Computed values

scalar-relativistic Hartree-Fock run on an isolated pair of neutral Rb and Pd atoms, lowest electronic state found, relative to the separate atoms (remark: not checked against measurements) finished: interaction energy at a separation of 1.3 Å = 50.12 eV, interaction energy at a separation of 1.4 Å = 32.52 eV, interaction energy at a separation of 1.5 Å = 21.12 eV, interaction energy at a separation of 1.6 Å = 13.69 eV, interaction energy at a separation of 1.8 Å = 5.798 eV, interaction energy at a separation of 2 Å = 2.542 eV
scalar-relativistic r²SCAN run on neon–yttrium neutral-atom pair in isolation, lowest-energy state found, with respect to the isolated atoms (remark: not checked against measurements) finished: interaction energy at a separation of 0.5 Å = 817.7 eV, interaction energy at a separation of 0.6 Å = 471.7 eV, interaction energy at a separation of 0.7 Å = 273.0 eV, interaction energy at a separation of 0.8 Å = 163.5 eV, interaction energy at a separation of 0.9 Å = 103.1 eV, interaction energy at a separation of 1 Å = 67.81 eV
scalar-relativistic ωB97M-V run on titanium–strontium neutral-atom pair in isolation, lowest-energy state found, with respect to the isolated atoms (remark: not checked against measurements) finished: interaction energy at a separation of 1.2 Å = 57.23 eV, interaction energy at a separation of 1.3 Å = 38.55 eV, interaction energy at a separation of 1.4 Å = 26.15 eV, interaction energy at a separation of 1.5 Å = 17.81 eV, interaction energy at a separation of 1.6 Å = 12.21 eV, interaction energy at a separation of 1.8 Å = 6.059 eV
scalar-relativistic PBE0 run on aluminum–lanthanum neutral-atom pair in isolation, lowest-energy state found, with respect to the isolated atoms (remark: not checked against measurements) finished: interaction energy at a separation of 1.2 Å = 68.35 eV, interaction energy at a separation of 1.3 Å = 47.22 eV, interaction energy at a separation of 1.4 Å = 31.87 eV, interaction energy at a separation of 1.5 Å = 21.21 eV, interaction energy at a separation of 1.6 Å = 13.91 eV, interaction energy at a separation of 1.8 Å = 5.530 eV
scalar-relativistic r²SCAN run on technetium–tungsten neutral-atom pair in isolation, lowest-energy state found, with respect to the isolated atoms (remark: not checked against measurements) finished: interaction energy at a separation of 0.8 Å = 626.0 eV, interaction energy at a separation of 0.9 Å = 366.4 eV, interaction energy at a separation of 1 Å = 215.7 eV
scalar-relativistic ωB97M-V run on an isolated pair of neutral I and Bi atoms, lowest electronic state found, relative to the separate atoms (remark: not checked against measurements) finished: interaction energy at a separation of 0.4 Å = 9323.2 eV, interaction energy at a separation of 0.45 Å = 6571.3 eV, interaction energy at a separation of 0.5 Å = 4794.6 eV, interaction energy at a separation of 0.6 Å = 2701.3 eV, interaction energy at a separation of 0.7 Å = 1583.3 eV, interaction energy at a separation of 0.8 Å = 976.2 eV
scalar-relativistic LDA run on rhodium–thallium neutral-atom pair in isolation, lowest-energy state found, with respect to the isolated atoms (remark: not checked against measurements) finished: interaction energy at a separation of 0.4 Å = 8132.1 eV, interaction energy at a separation of 0.45 Å = 5668.6 eV, interaction energy at a separation of 0.5 Å = 4070.8 eV, interaction energy at a separation of 0.6 Å = 2250.8 eV, interaction energy at a separation of 0.7 Å = 1296.9 eV, interaction energy at a separation of 0.8 Å = 762.1 eV
scalar-relativistic Hartree-Fock run on vanadium–mercury neutral-atom pair in isolation, lowest-energy state found, with respect to the isolated atoms (remark: not checked against measurements) finished: interaction energy at a separation of 1.3 Å = 53.34 eV, interaction energy at a separation of 1.4 Å = 37.34 eV, interaction energy at a separation of 1.5 Å = 26.23 eV, interaction energy at a separation of 1.6 Å = 18.62 eV, interaction energy at a separation of 1.8 Å = 9.495 eV, interaction energy at a separation of 2 Å = 4.949 eV
scalar-relativistic PBE0 run on beryllium–lead neutral-atom pair in isolation, lowest-energy state found, with respect to the isolated atoms (remark: not checked against measurements) finished: interaction energy at a separation of 0.15 Å = 9427.4 eV, interaction energy at a separation of 0.2 Å = 5251.2 eV, interaction energy at a separation of 0.25 Å = 3262.8 eV, interaction energy at a separation of 0.3 Å = 2161.8 eV, interaction energy at a separation of 0.35 Å = 1481.1 eV, interaction energy at a separation of 0.4 Å = 1043.7 eV
scalar-relativistic r²SCAN run on an isolated pair of neutral Sc and Zn atoms, lowest electronic state found, relative to the separate atoms (remark: not checked against measurements) finished: interaction energy at a separation of 1.1 Å = 55.70 eV, interaction energy at a separation of 1.2 Å = 36.56 eV, interaction energy at a separation of 1.3 Å = 24.39 eV, interaction energy at a separation of 1.4 Å = 16.53 eV, interaction energy at a separation of 1.5 Å = 11.35 eV, interaction energy at a separation of 1.6 Å = 7.809 eV
scalar-relativistic PBE0 run on arsenic–cesium neutral-atom pair in isolation, lowest-energy state found, with respect to the isolated atoms (remark: not checked against measurements) finished: interaction energy at a separation of 2.2 Å = 1.472 eV, interaction energy at a separation of 2.4 Å = 0.437 eV, interaction energy at a separation of 2.6 Å = -0.429 eV, interaction energy at a separation of 2.8 Å = -0.926 eV
scalar-relativistic Hartree-Fock run on silicon–tungsten neutral-atom pair in isolation, lowest-energy state found, with respect to the isolated atoms (remark: not checked against measurements; lacks spin-orbit coupling, which matters here) finished: interaction energy at a separation of 0.9 Å = 191.9 eV, interaction energy at a separation of 1 Å = 123.4 eV, interaction energy at a separation of 1.1 Å = 79.60 eV, interaction energy at a separation of 1.2 Å = 51.92 eV, interaction energy at a separation of 1.3 Å = 33.73 eV, interaction energy at a separation of 1.4 Å = 22.03 eV
scalar-relativistic MP2 run on carbon–lead neutral-atom pair in isolation, lowest-energy state found, with respect to the isolated atoms (remark: not checked against measurements; lacks spin-orbit coupling, which matters here) finished: interaction energy at a separation of 1.4 Å = 6.219 eV, interaction energy at a separation of 1.5 Å = 2.369 eV, interaction energy at a separation of 1.6 Å = 0.044 eV, interaction energy at a separation of 1.8 Å = -1.969 eV, interaction energy at a separation of 2 Å = -2.251 eV
scalar-relativistic CCSD(T) run on an isolated pair of neutral Cr and Ir atoms, lowest electronic state found, relative to the separate atoms (remark: not checked against measurements) finished: interaction energy at a separation of 0.4 Å = 4618.9 eV, interaction energy at a separation of 0.45 Å = 3228.3 eV, interaction energy at a separation of 0.5 Å = 2322.0 eV, interaction energy at a separation of 0.6 Å = 1266.5 eV, interaction energy at a separation of 0.7 Å = 700.1 eV, interaction energy at a separation of 0.8 Å = 394.4 eV
scalar-relativistic MP2 run on titanium–palladium neutral-atom pair in isolation, lowest-energy state found, with respect to the isolated atoms (remark: not checked against measurements) finished: interaction energy at a separation of 0.3 Å = 6845.4 eV, interaction energy at a separation of 0.35 Å = 4587.9 eV, interaction energy at a separation of 0.4 Å = 3206.6 eV, interaction energy at a separation of 0.45 Å = 2310.5 eV, interaction energy at a separation of 0.5 Å = 1706.5 eV, interaction energy at a separation of 0.6 Å = 974.4 eV
scalar-relativistic ωB97M-V run on bromine–tin neutral-atom pair in isolation, lowest-energy state found, with respect to the isolated atoms (remark: not checked against measurements) finished: interaction energy at a separation of 0.3 Å = 10416.0 eV, interaction energy at a separation of 0.35 Å = 7076.1 eV, interaction energy at a separation of 0.4 Å = 4998.4 eV, interaction energy at a separation of 0.45 Å = 3518.5 eV, interaction energy at a separation of 0.5 Å = 2545.9 eV, interaction energy at a separation of 0.6 Å = 1444.0 eV